First-principles data

When the (11-20) surface of Ti3N2 in R-3c is calculated with PBEsol, the surface energy σ is 2.85 J/m2.
When orthorhombic Ta3Nb2Ru in Imma is calculated with r2SCAN, the bulk modulus is 215 GPa.
When cubic CoSbS in P213 is calculated with AMSET without the carriers' screening of phonons (r2SCAN's bands fitted to HSE06's, with spin-orbit coupling), the polar optical phonon (POP) fraction of intrinsic electron scattering at 600 K is 93 %, the AMSET n-type PF_best/PF_worst at 600 K and the optimal doping for the best axis is 1.0, the AMSET-calculated best-axis power factor (PF) at 600 K, maximized over electron concentration is 80.2 μW/(cm K²), the electron conductivity σ_n at 600 K (10¹⁹ electrons/cm³, AMSET) is 28 S/cm and the electron drift mobility μ computed using AMSET at a carrier density of 10¹⁹ cm⁻³ and 600 K is 18 cm²/(V s).
We ran r2SCAN on tetragonal BaCu6P2 in P4/mmm and found that its shear elastic modulus is 33 GPa and its Young's modulus of elasticity is 87 GPa.
When rhombohedral Lu3Pd4 in R-3 is calculated with anisotropic Eliashberg theory in r2SCAN, the T_c (anisotropic Eliashberg, r2SCAN) is 0.0 K.
We ran Boltzmann equation in r2SCAN+rVV10 on monoclinic Ga4SnSe7 in Pc and found that its off-diagonal fraction κ_OD/κ_L at 300 K (BTE, r2SCAN) is 21.56 %, its κ_L anisotropy (max/min) at 300 K from the r²SCAN phonon BTE is 1.92, its smallest eigenvalue of the κ_L tensor at 300 K (r2SCAN-BTE) is 0.47 W/(m K), its average phonon broadening relative to mode frequency at 300 K from the BTE with the r2SCAN functional is 3.32 %, its mean κ_lat at T = 300 K obtained by solving the phonon Boltzmann equation with r2SCAN force constants is 0.66 W/(m K) and its average lattice thermal conductivity at 300 K for a grain size of 20 nm (r2SCAN+rVV10) is 0.405 W/(m K).
When Li5Cr2V3O10 in P-1 is calculated with Boltzmann equation in r2SCAN+U (remark: without scattering by spins), the ratio of maximum to minimum directional lattice thermal conductivity at 300 K from the Boltzmann transport equation with r2SCAN+U is 1.15, the lowest directional κ_L at 300 K (r2SCAN+U, phonon BTE) is 7.91 W/(m K) and the average κ_lat (r2SCAN+U, 300 K) is 8.67 W/(m K).
When Ca3ZnSi2 in Pnma is calculated with r2SCAN, the magnetic moment per atom is 0.00 μB per atom.
We ran r2SCAN on tetragonal AgPN2(100) surface in I-42d and found that its ionization potential (IP) is 5.48 eV.
When hexagonal Y5Ge3 in P63/mcm is calculated with r2SCAN, the electrical resistivity due to phonon scattering at 300 K in the direction of highest conductivity (r²SCAN plus any spin-orbit coupling correction) is 118.86 uOhm cm.
We ran rev-vdW-DF2 on beta-InSe and found that its V/N is 30.0 Å^3/atom.
When monoclinic Hf8C4N3(010) surface in C2/m is calculated with r2SCAN, the surface energy σ is 1.87 J/m2.